Computed values

At the HSE06 level, Ge on C's site next to Mg on C's site in C in Fd-3m (charge +1, spin 1/2, about Cs symmetry, nucleus: C with 3 C at 1.47 to 1.64 Å, 1 Mg at 1.83 Å and 1 Ge at 2.35 Å, 3.01 Å from the atom with the most spin, mean of 2 alike) shows an isotropic ¹³C hyperfine coupling constant of 9.21 MHz, a dipolar part of the ¹³C hyperfine interaction, (A∥ − A_iso)/2 of 6.68 MHz, a Voronoi spin population of the atom of 0.052 electrons, a PAW-sphere s spin population of the atom of 0.003 electrons and an integrated p spin density inside the atomic PAW sphere of 0.034 electrons.
According to B3LYP-D4/C-PCM, TS3 (InCl₂(H₂O)-SbH₂ + HBr, In–Sb cleavage path, InSb cluster model, aq.) (3 further explicit waters, etchant at 1 mol/L, its parts already together, a path on which the metal first binds the new group; at this point: In-Sb breaks) has a magnitude of the imaginary wavenumber of 31 cm^-1.
At the LAK on r2SCAN geometries level, an O atom (bonded to 2 Ga and 1 Zn; 3.21 Å from the defect) at interstitial H (charge -1; as H on metal; nearest metals Zn at 1.6 Å, Zn at 1.8 Å, Ga at 2.8 Å, Zn at 2.9 Å and Zn at 2.9 Å) in amorphous Ga-Zn-O with Ga:Zn = 1:1 (remark: such values missed their lab check; a learned potential made the glass; usually not the lowest form at this charge) shows a ¹⁷O quadrupole coupling constant (C_Q) of 4.30 MHz.
According to PBEsol, Co replacing Ti at the Si-terminated 3C-SiC(111)/C54 TiSi₂(001) coincidence interface (solute coverage of one atom per 0.59 nm², surface unit cells matched 3:7, relative rotation 10.7°, 1.6% and 1% strain on SiC, a < b < c setting) (remark: the same calculation in r2SCAN missed its lab check; an idealized interface, with no sites tried inside the SiC) has a Rice-Wang change in cleavage work per impurity atom (negative when embrittling), impurity left on the TiSi₂ side of the cleaved interface of -0.10 eV.
At the rev-vdW-DF2//r2SCAN+rVV10 level, the reaction CH3* + H* → CH2* + H2(g) (elimination from an adsorbed fragment; the group's H leaves with the other site's H) at two bonded surface atoms (Si-CH3 and C-H) on otherwise H-covered 4H-SiC(11-20) (1.07 nm² cell) (remark: not checked against measurements; the path's product lies well above the lowest) shows an E(separated products) − E(initial state) of 4.18 eV, a ΔEr to the adsorbed state, before desorption of 4.12 eV and an energy cost of releasing the product molecule from the surface into the gas phase of 0.06 eV.
At the rev-vdW-DF2 level, TaCp(CO)4 adsorbed on N-terminated ε-TaN(10-11) shows a longest carbon-oxygen bond length in the adsorbate of 1.38 angstrom.
At the HSE06 level, P on Mo's site in free-standing monolayer 2H-MoS2 shows a thermodynamically stable charge state with the Fermi level at mid-gap of 0.00 e, a highest stable charge state of 1 e and a smallest stable q (signed) of -1 e.
At the HSE06 on r2SCAN+rVV10 geometries level, AlN (wurtzite), Mg content 16.7% and Hf content 16.7% of cation sites ((0001) film, -1% biaxial strain, one Al₃₂Mg₈Hf₈N₄₈ SQS) (remark: this method missed its lab check) shows a calculated VBM–CBM gap (counting any defect levels) of 3.45 eV.
According to PBEsol on HSE06 geometries, a substitutional K impurity at the Al site in wurtzite AlN (charge -1, spin 1/2, about Cs symmetry, nucleus: N with 3 Al at 1.88 to 1.91 Å and 1 K at 2.29 Å, with the most spin) has an isotropic part of the nitrogen-14 hyperfine tensor of 15.1 MHz, a ¹⁴N anisotropic hyperfine constant b (A∥ = a + 2b) of 28.2 MHz, an e²Qq/h (¹⁴N) of 3.40 MHz and a Voronoi spin population of the atom of 0.594 electrons.
At the PBEsol level, the band of the Ge-H stretch of GeH bonded to Ge and two Si (one mode per cell) at the reacting site before the step Br* + H* → HBr(g) (at the two atoms of one dimer (Ge-Br and Ge-H)) on otherwise H-covered Si(001)-2×1 (2.4 nm² cell) shows a harmonic vibrational wavenumber ν̃ of 2025 cm^-1.
According to r2SCAN+rVV10, a neutral Sn atom on Si's site in adsorbate-free As-terminated Si(001) surface with 2×1 periodicity (in-plane supercell area 2.36 nm²) (remark: this method missed its lab check) has an E(layer 2) − E(layer 9) of -0.50 eV, a segregation energy from the ninth to the third atomic layer (between the dimer rows), negative if favourable of -0.40 eV, a segregation energy from layer 9 to layer 4 (between dimer rows), negative if favorable of -0.28 eV, a segregation energy from layer 9 to layer 4 (beneath a dimer row), negative if favorable of 0.22 eV and an E(layer 6) − E(layer 9) of -0.01 eV.
According to r2SCAN on HSE06 geometries, a substitutional S impurity at the O site in ordered Hf₀.₅Zr₀.₅O₂ in Pc (polar orthorhombic phase, Hf and Zr in alternate (001) planes, charge +3, spin 1/2, on the O site with 2 Hf and 1 Zr at a mean 2.11 Å, about C1 symmetry, nucleus: O with 1 S at 2.06 Å, 2 Hf at 2.21 to 2.35 Å and 2 Zr at 2.30 to 2.37 Å, 2.06 Å from the atom with the most spin) (remark: this charge is never the stable one) has an electric quadrupole interaction constant eQV_zz/h of O-17 of -5.37 MHz and a Voronoi spin population of the atom of 0.287 electrons.